DFT results

PET-OMAD-S (machine-learned potential) predicts that Al₇Ti [P2/m, monoclinic] has a minimum optical phonon frequency ω_min at the Γ point (imaginary modes negative) of 105.9 cm^-1.